Calculated properties

HISS gives the (Cl_C–Hᵢ) defect complex in 4H-CSi (on the hexagonal site of C, net spin 0 μB at charge 0 and 1 μB at charge -1) (remark: a lower electronic state was found; depends on the cell's size; such values missed their lab check) a vertical photoionization energy for electron emission from charge state -1 of 1.07 eV and a vertical emission energy for recombination of a valence band hole with the defect in charge state -1 of 2.61 eV. DFT (r2SCAN) gives GaN:In (P63mc, [In] = 1.2×10²¹ cm⁻³, 2.78% of Ga sites) (periodic array of neutral dopants, at the undoped r2SCAN lattice) (remark: not checked against measurements) an average relative change in lattice parameter for an unconstrained cell of 0.298 %, a Δc/c upon cell relaxation of 0.283 %, a lattice strain perpendicular to the c axis upon cell relaxation of 0.306 %, a ratio of linear lattice strain to dopant concentration, ε/N of 2.44 Å^3 and a theoretical strain-induced band-gap shift (dopant lattice strain only) of -0.059 eV. binary-encounter-Bethe (BEB) theory on G0W0 levels//ωB97X-D3(BJ) predicts that gaseous SnCl2(NH2) (name: amidodichlorotin) (remark: not checked against measurements) has an E(σ_max) for electron-impact ionization of 66 eV. CCSD(T)//ωB97X-D3(BJ) gives vapor-phase W(CO)₃(PH₃) splitting into neutral W(CO)₂(PH₃) and CO fragments (remark: not checked against measurements) a bond dissociation energy (BDE) at 0 K of 2.22 eV. r²SCAN+rVV10 predicts that the reaction O-GaEt2* + N2H4 → O-GaEt(NHNH2)* + C2H6 (co-reactant's ligand exchange; following O-H* + GaEt3 → O-GaEt2* + C2H6; the grafted Ga is bonded to one O and one OH of the surface) on α-cristobalite SiO₂(101) at a hydroxyl coverage of 4.9 nm⁻² (one OH per silanol Si) (1.63 nm² cell) has a theoretical thin-slab band gap including surface states before the reaction of 4.67 eV and a theoretical thin-slab E_g including surface states after reaction and desorption of any gaseous byproduct of 4.13 eV. r²SCAN on HSE06 geometries predicts that Ba on Hf's site next to a vacancy of O in monoclinic HfO2 (P21/c) (charge +1, spin 1/2, on the O site with 3 Hf at a mean 2.08 Å, about C1 symmetry, nucleus: O with 3 Hf at 2.05 to 2.18 Å and 1 O at 2.31 Å, 2.31 Å from the atom with the most spin) (remark: this charge is never the stable one) has an e²qQ/h for ¹⁷O of -3.39 MHz and an atomic spin population (Voronoi partitioning) of 0.244 electrons. TASK on r²SCAN geometries gives Sn_B-doped cubic BN (F-43m) at 3.12% B-site occupancy (2.7×10^21 cm^-3) (periodic array of neutral dopants, at the undoped r2SCAN lattice, no spin-orbit coupling) (remark: not checked against measurements) an E_F − E_C (rigid-band approximation, undoped host at the same electron concentration) of 0.785 eV and a density of states at the Fermi energy for a rigid-band model of the pristine host with equal electron density of 5.5e+21 per eV per cm³. ωB97X-D3(BJ) gives the transition state of the gas-phase ligand exchange SiH(OCH3)3 + AlH3 → SiH2(OCH3)2 + AlH2(CH3O) (singlet path) a length of the Si-O bond being cleaved of 2.39 angstrom, an order of the breaking silicon-oxygen bond from Mayer analysis of 0.20, a length of the Al-H bond being cleaved of 1.82 angstrom, an order of the breaking aluminum-hydrogen bond from Mayer analysis of 0.30, a Si···H separation in the nascent bond of 1.55 angstrom and a Mayer bond order (MBO) of the Si–H bond being formed of 0.64. DFT (r2SCAN) predicts that H interstitial in amorphous In-Sn-Zn-O (In:Sn:Zn = 3:1:2) (mean over sites, Fermi level at the conduction band minimum, against ½H2) (remark: a learned potential made the glass; not checked against measurements) has an energy required to form the defect in charge state +1 of -1.25 eV and a q = -1 formation energy (hydride-only data for q = -1) of 1.46 eV. DFT (r2SCAN) gives potassium in place of an molybdenum atom in amorphous MoN (mean over sites) (remark: not checked against measurements; a learned potential made the glass) an E_sub with μ_K and μ_Mo set to the bulk elements of 2.97 eV. PBEsol ΔSCF on r²SCAN+rVV10 geometries predicts that an Al atom (in C2H6Al; bonded to 2 C, and to F and O of the surface) of reacted AlMe2Cl (split into C2H6Al (on F, O and Zn) and Cl (on Zn)) on fluorinated wurtzite ZnO(10-10), with 11.9 F per nm² (coverage 0.75 per nm²) (remark: not checked against measurements; the surface is metastable, as it has a lower form; other products may be lower) has a shift in Al 2p3/2 binding energy from that of Al bonded to 2 C and Cl in gas-phase dimethylaluminum chloride (DMAC) of -0.57 eV. r²SCAN with a full core hole predicts that an O atom (of a hydroxyl; neighbours Ga at 1.95 Å (which has 4 O), Zn at 1.98 Å (4 O); H at 1.002 Å; 1.0 Å from the defect) at interstitial H (charge +1; as a hydroxyl; nearest metals Ga at 2.3 Å, Zn at 2.3 Å, Zn at 2.7 Å, Ga at 2.8 Å and In at 3.0 Å) in low-density a-InGaZnO₄ (ρ = 5.53 g/cm³) (1 eV broadening, energy scale calibrated to ZnO's measured peak) (remark: such values missed their lab check; a learned potential made the glass) has an O K-edge absorption onset at a cross section of 0.25 Mb of 533.26 eV, an E_centroid (O K-edge XAS, 528–548 eV) of 539.28 eV, a X-ray absorption peak energy E_p (O K edge, 1st of 2 peaks) of 537.0 eV and an O K-edge XAS peak position (peak 2 of 2) of 539.4 eV. DFT (r2SCAN) gives the (Oᵢ–v_Al) defect complex in cubic Al₃Li (Pm3̄m, No. 221) (remark: not checked against measurements; may not be converged with the cell's size) an E_f − E_f,min for O sites, Al-rich limit bounded by zero native defect formation energy of 0.92 eV, an E_f − E_f,min for O sites, Li-rich limit bounded by zero native defect formation energy of 0.79 eV and a ΔE_f relative to the most stable O site (midpoint chemical potentials) of 0.86 eV. DD-r²SCAN predicts that the (N_As–v_As) defect complex in AsGa (net spin 1 μB at charge 0 and 0 μB at charge -1, in a metastable form at charge 0) (remark: one charge is never the lowest (negative U)) has a mass-weighted structural difference ΔQ = (Σ m_i ΔR_i²)^½ between charge states 0 and -1 of 10.45 amu^½ Å and a largest shift in atomic position between the relaxed 0 and -1 charge states of 0.95 angstrom. HSE06+D3(BJ) predicts that W on Hf's site near the interface of amorphous HfO2 on monolayer WSe2 (5.9 Å into the amorphous HfO2 from interface 1, at a site bonded to 7 O, Fermi level at the VBM of monolayer WSe2, against bcc W and hcp Hf) (remark: one site in one model; a hybrid's energy for a metal is a doubtful reference; not checked against measurements) has a formation energy of the +2 charge state of 5.92 eV, a formation energy of the +1 charge state of 6.20 eV and a formation energy of the 0 charge state of 6.79 eV. transition-state theory on RPBE//r²SCAN+rVV10 predicts that the reaction As(CH3)3(g) → As(CH3)2* + CH3* (dissociative adsorption; As(CH3)2 goes to the As atom and CH3 to the In atom) at two bonded surface atoms (bare In and bare As) on InAs(110) surface without adsorbates (1.57 nm² cell) (remark: r2SCAN+rVV10 missed its lab check on barriers; a lower path may exist) has a decadic logarithm of the rate per available site in 1/s, from the gas phase over the barrier, at 1 Torr and 400 °C of -14.7, a decadic logarithm of the rate per available site in 1/s, from the gas phase over the barrier, at 1 Torr and 550 °C of -11.6 and a decadic logarithm of the rate per available site in 1/s, from the gas phase over the barrier, at 1 Torr and 700 °C of -9.5. r²SCAN+rVV10 gives a top Zr atom (originally bonded to 6 F) carrying 3 C2H5 (the surface has 3 F fewer) on amorphous ZrF₄ model (1.39 nm² cell) (remark: one site of one small amorphous model) a Bader charge of the Zr atom of 2.41 e, a combined Bader charge of the ligands of -1.26 e, an outward displacement Δz of the zirconium atom of 0.35 angstrom, a shortest Zr-surface bond distance, d_min of 2.11 angstrom and a number of surface bonds retained by the Zr atom of 4. RPBE//rev-vdW-DF2 gives the reaction RuCl2(CO)3* + H* → RuCl(CO)3* + HCl* on Al/Ru-terminated RuAl(110) (remark: the barrier may be too low, as DFT didn't follow the whole path; the saddle is mainly another motion than the bond's breaking) an activation energy relative to the separately adsorbed reactants of 1.35 eV. r²SCAN-D4//ωB97X-D3(BJ) predicts that the gas-phase ion-pair formation e⁻ + NbO(OH)(OiPr)2 → NbO(OiPr)2⁺ + OH⁻ + e⁻ (remark: not checked against measurements) has an E_th (thermochemical, 0 K) of 10.20 eV. LAK on r²SCAN geometries predicts that an In atom (bonded to 6 O; 3.76 Å from the defect) at an O vacancy holding one H (charge -1; as H on metal; the missing O was bonded to 2 In and 1 Ga; nearest metals In at 1.8 Å, In at 1.8 Å, Ga at 2.1 Å, In at 3.1 Å and Ga at 3.2 Å) in In-Ga-Zn oxide (amorphous, 4:2:3 metal atomic ratio) (remark: such values missed their lab check, which had only other elements; a learned potential made the glass; it may ionize in a larger cell; metals trap two of the electrons, and in HSE06 such forms are almost never as stable as charge +1) has a C_Q(¹¹⁵In) of -122 MHz. DFT (PBEsol) predicts that a free-standing 0.52 nm thick (100) film of Ni (Fm-3m) (3 atomic layers) has a density of states at the Fermi level of 1.67 states/(eV atom). PBEsol on HSE06 geometries predicts that Te on Si's site next to interstitial F in diamond cubic Si (Fd-3m) (charge 0, spin 1/2, about C3v symmetry, nucleus: Si with 4 Si at 2.35 to 2.36 Å, 5.78 Å from the atom with the most spin, mean of 3 alike) (remark: the cell is far too small for this state; sensitive to the k-mesh) has an atomic spin population (Voronoi partitioning) of 0.005 electrons. RPBE//rev-vdW-DF2 predicts that SiH₃N(CH₃)₂ adsorbed on CsCl-type RuSi(110), Ru/Si termination, Si precoverage 14.4 nm⁻² (0.97 nm² cell) (remark: the same calculation in rev-vdW-DF2 missed its lab check on clean surfaces; it may split as it lands; it binds differently on the clean surface) has an adsorption energy difference from the bare surface (positive if weaker) of 1.18 eV. dielectric-dependent r²SCAN hybrid on r²SCAN geometries predicts that Mg_Al at the Al core of the 30° Shockley partial dislocation in cubic AlSb (F4̄3m, No. 216) (Burgers vector 1/6⟨112⟩, line along ⟨110⟩, glide plane (111), core structure: glide set, with its core atoms paired along the line, one defect per 17.5 Å of line) (remark: the same calculation in r2SCAN missed its lab check in Si; includes the potential of a charged line, which depends on the cell) has a defect–dislocation binding energy for q = -1, positive for attraction of 0.15 eV. RPBE ΔSCF on r²SCAN+rVV10 geometries gives a Si atom (in Cl3Si; bonded to 3 Cl, and to 2 Ru of the surface) of the adsorbed product of the step Si2Cl6 → SiCl3* + SiCl3* (SiCl3 = trichlorosilyl) on (2×2)-O/Ru(0001) (0.25 ML, hcp hollow) (coverage 0.99 per nm²) (remark: its lab check passed, but had no case like this; the product may have lower forms) a Si 2p3/2 core-level binding energy (CLBE, Fermi-level reference, aligned to one measured peak) of 101.57 eV. DFT (PBEsol) predicts that randomly placed Sn atoms on Ta sites in Ta (Im-3m) (12.0 per 100 lattice sites) has a typical spacing from one tin atom to the closest other tin atom of 3.28 angstrom, a typical d_NN(Sn→Ta) of 2.85 angstrom and a typical spacing from one tantalum atom to the closest other tantalum atom of 2.78 angstrom. DD-r²SCAN predicts that the Hg_Ge defect in Ge (in its lowest form at each charge) has an isotropic elastic dipole in charge state -2 with the Fermi level at the VBM (positive for lattice expansion) of 5.6 eV. HSE06//r²SCAN+rVV10 predicts that the reaction O(surface) + F2(g) → 2 F(surface) + 1/2 O2(g) on fluorinated hexagonal La₂O₃(0001) model with F, restructured, after 0.8 O per nm² were each replaced by 2 F (1.20 nm² cell) (remark: not checked against measurements) has an average reaction energy from zero to this coverage of -4.74 eV. PBEsol ΔSCF on r²SCAN+rVV10 geometries gives a C atom (bonded to 2 H, N and C; one of 2 alike) of intact adsorbed HNEt2 on bare Mo(110) slab (coverage 0.89 per nm²) (remark: not checked against measurements) a core-level C 1s binding-energy shift (relative to C bonded to 2 H, N and C in gaseous HNEt2, after adding the adsorbate-free surface's work function) of -0.61 eV. ωB97M-V/C-PCM//B3LYP-D4 predicts that the breaking of the Ti-N bond of the N-rich Ti nitride cluster model Ti(NH₂)₃-NHTi(NH₂)₃ by HCl in water (3 further explicit waters, etchant at 1 mol/L, its parts already together, direct path with no adduct) (remark: this method missed its lab check; includes the metal's uptake of water; the metal may hold too few waters; forms with a further bridge, which can be much lower, were left out) has a Gibbs energy change ΔG for forming the prereaction complex from the separated reactants at 25 °C of -433.4 kJ/mol, a Gibbs energy of activation Δ‡G from separated reactants (titanium–nitrogen bond cleavage, T = 25 °C) of -365.6 kJ/mol and a free energy of the product complex with respect to the isolated reactants at 25 °C of -386.8 kJ/mol. ωB97X-D3(BJ) gives the transition state for the gas-phase protolysis reaction Ta(OH)₂Br₃ + H₂O → Ta(OH)₃Br₂ + HBr (singlet path, step 1 of 2) an absolute value of the imaginary frequency of 66 cm^-1 and a Hirshfeld charge of the first reactant fragment of -0.14 e. rev-vdW-DF2 gives the reaction CHNH2* → CHNH* + H* on Al/Cu-terminated θ-CuAl2(101) (remark: not checked against measurements) a surface reaction energy ΔE, each adsorbate in its own cell of -0.18 eV.